Computed values

HSE06 gives the KMo<sub>2</sub>O<sub>2</sub>Cl<sub>7</sub> (010) surface in C2/c, monoclinic (top layer Cl (out of KCl<sub>3</sub>), then O<sub>2</sub>Cl<sub>2</sub>, 2 Mo, 2 Cl, KCl<sub>2</sub> (out of KCl<sub>3</sub>) and KCl<sub>3</sub>, from the bulk band edges) an ionization potential of 7.7 eV.
HSE06 gives the (001) surface of AlPO4·2H2O in P21/c (ending in half a plane of H over O, H, O, O, PH, AlO, O, H, O and OH, from the bulk band edges) an ionization potential of 9.1 eV.
HSE06 predicts that the Ba<sub>4</sub>Ga<sub>4</sub>SnSe<sub>12</sub> (100) surface in P-42<sub>1</sub>c, tetragonal (top layer Se, then Ga and BaSe, from the bulk band edges) has an ionization potential of 5.7 eV.
r2SCAN+rVV10 predicts that the AgC<sub>5</sub>O<sub>3</sub>NH<sub>4</sub>S (101) surface in C2, monoclinic (top layer O, then H, from the bulk band edges) has an ionization potential of 6.0 eV.
r2SCAN gives the (100) surface of BaLa2PtO5 in P4/mbm (ending in La over 2 O, from the bulk band edges) (remark: The ionisation energy lies outside the usual range, so it may be wrong) an ionization potential of 1.4 eV.
r2SCAN gives the yttrium metaphosphate (100) surface in P2<sub>1</sub>/m, monoclinic (top layer O, then 5 O, from the bulk band edges) an ionization potential of 8.6 eV.
r2SCAN predicts that the SmCrS<sub>3</sub> (001) surface in Pnma, orthorhombic (top layer S, then Sm, from the bulk band edges) (remark: 4f levels left out) has an ionization potential of 5.1 eV.
HSE06 predicts that the Cu<sub>2</sub>HgSiSe<sub>2</sub>S<sub>2</sub> (001) surface in C2, monoclinic (top layer half a layer of Hg, then Se, from the bulk band edges) has an ionization potential of 5.4 eV.
r2SCAN gives the Cd<sub>2</sub>OS (30-1) surface in Cm, monoclinic (top layer CdOS (out of CdO<sub>2</sub>S<sub>2</sub>), then Cd, from the bulk band edges) an ionization potential of 6.2 eV.
HSE06 gives C₅H₉CdClN₂S₃(1̄11) in P1̄ (terminated by 3 H, with H beneath, from the bulk band edges) an ionization potential of 6.6 eV.
r2SCAN predicts that the (112) surface of SrRuO4 in I41/a (ending in O over O, from the bulk band edges) has an ionization potential of 5.5 eV.
HSE06 predicts that the CuAlTeSe (010) surface in Cc, monoclinic (top layer Cu, then AlTeSe, from the bulk band edges) has an ionization potential of 5.8 eV.